Compound  Space group  Functional  Frequency of the lowest Γ-point optical mode (negative values denote imaginary frequencies) [cm-1]
Cd$_{2}$MgSe$_{6}$Zn$_{3}$  #156  PBEsol  23.59